First-principles data

Q: What does PBEsol give for the band of the Ru-C stretch of CH bonded to two C and Ru (mixed with the skeletal bend at C bonded to three C and Ru; skeletal bend at Ru bonded to five C and two O; one mode per cell) at the reacting site after the step O-H* + Ru(EtCp)(dmpd) → O-Ru(dmpd)* + EtCpH (dmpd = 2,4-dimethylpentadienyl) on α-cristobalite SiO2(101) with 4.9 single silanols per nm² (1.6 nm² cell) (remark: the product may have lower forms)?
A: The mean length of the stretching bonds is 2.130 Å.